DFT results

Formula & System & Functional & Remark & Result \\
\hline
gas-phase dissociative electron attachment e⁻ + AcOtBu → (CH3)3COCO + CH3⁻ & parent molecule: tert-butyl acetate & PBE0-D3(BJ)//ωB97X-D3(BJ) & not checked against measurements & thermochemical reaction threshold ΔE(0 K) 3.92 eV \\
gas-phase reaction [Al(SMe)3]2 → 2 Al(SMe)3 & - & a collision-limit estimate on PBE0-D3(BJ) & not checked against measurements & upper bound on log10(k∞/s⁻¹) at 200 °C -0.7; upper bound on log10(k∞/s⁻¹) at 300 °C 2.8; upper bound on log10(k∞/s⁻¹) at 400 °C 5.2 \\
amorphous InGaZnO4 (cooled at 270 K/ps) & O atom (bonded to 3 In and 1 Ga; 3.00 Å from the defect) at an O vacancy holding one H (charge +1; as H on metal; the missing O was bonded to 1 In, 1 Ga and 1 Zn; nearest metals Ga at 1.8 Å, Zn at 1.9 Å, In at 2.2 Å, Zn at 3.2 Å and Ga at 3.2 Å) & LAK on r²SCAN geometries & such values missed their lab check; a learned potential made the glass & ¹⁷O C_Q -2.52 MHz \\
the reaction SiCl3N(CH3)2* → N(CH3)2* + SiCl3* on Ru/Si-terminated CsCl-type RuSi(110) & - & harmonic transition-state theory on r²SCAN+rVV10//rev-vdW-DF2 & the same calculation in rev-vdW-DF2 missed its lab check on barriers; only an estimate, as no saddle converged & 200 °C forward rate constant, log10(k/s⁻¹) -1.9; 300 °C forward rate constant, log10(k/s⁻¹) 0.4; 400 °C forward rate constant, log10(k/s⁻¹) 2.0; log10 of the reverse rate constant in s⁻¹ at 300 °C, per site at unit coverages -2.8; log10 of the reaction probability per gas-surface collision at 300 °C -9.6 \\
OH-covered a-SiO₂ with 4.1 OH nm⁻² & reaction O-H* + (O)2GaMe* → (O)3Ga* + CH4 (later ligand exchange; following O-H* + GaMe3 → O-GaMe2* + CH4 and then O-H* + O-GaMe2* → (O)2GaMe* + CH4; the grafted Ga is bonded to two O of the surface), 1.45 nm² cell & r²SCAN+rVV10 & one patch of a glass that a learned potential made & d(H–C) at the TS (bond formed) 1.37 Å; d(Ga–O) at the TS (bond formed) 2.06 Å; transition-state interatomic distance of the O–H bond broken in the reaction 1.34 Å; transition-state interatomic distance of the Ga–C bond broken in the reaction 2.12 Å; lower bound on the magnitude of the imaginary frequency at the transition state 1311 1/cm \\
clean GaN(11-20) surface & reaction GaH(g) → GaH* (adsorption of a growth species), 1.14 nm² cell & r²SCAN+rVV10 & charges from the smooth valence density & Bader charge of the adsorbed Ga atom 0.67 e; Bader charge of the adsorbed H atom -0.43 e \\
gas-phase reaction CH3Cl → CH3 + Cl & - & ωB97M(2)//PBE0-D3(BJ) & - & bond strength as the dissociation enthalpy at T = 298 K 351.2 kJ/mol \\
adsorbed cyclic CH₂CH₂CH₂CHCH₂CH₂CHCH on the IrAl(110) surface exposing both Al and Ir & - & rev-vdW-DF2 & this method missed its lab check & ΔE_form (ref. CH₄(g) and H₂(g)) 6.29 eV \\
Ga₂O₃ (amorphous) & O atom (bonded to 3 Ga; 3.39 Å from the defect) at interstitial H (charge +1; as a hydroxyl; nearest metals Ga at 2.4 Å, Ga at 2.5 Å, Ga at 2.6 Å, Ga at 2.7 Å and Ga at 3.2 Å) & LAK on r²SCAN geometries & such values missed their lab check; a learned potential made the glass & ¹⁷O C_Q 4.23 MHz \\
Si(100)-(2×1):Cl with one Cl per dimer atom & etch step (*Si)2(*SiCl)Si• + CCl4(g) → (*Si)2(*SiCl)SiCl + CCl3(g) (the dangling bond taking Cl from CCl4), 1.18 nm² cell & r²SCAN+rVV10 & its k-points omit Γ, so the gap may be too wide & calculated pre-reaction bandgap of the thin slab with surface states 1.12 eV; calculated E_g (thin slab with surface states, after the step, any gaseous product desorbed) 1.51 eV \\
Ir(C₂H₅)(CO)₃* dissociation to Ir(C₂H₄)(CO)₃* + H* at the (111) surface of iridium & - & r²SCAN+rVV10//rev-vdW-DF2 & this method puts whole depositions too far uphill; a ligand is bound by another atom than usual & reaction energy with each species adsorbed separately -0.41 eV \\
oxygen vacancy (V_O) close to the interface between amorphous SiO₂ and amorphous InGaZnO₄ & 0.3 Å into the amorphous SiO2 from interface 1 & TASK & one site in one model; a metastable level in HSE06; a nearby site is lower; a lower state of another sort isn't counted; the same calculation in HSE06 missed its lab check & +2/+1 CTL referenced to the VBM of amorphous InGaZnO₄ 2.24 eV \\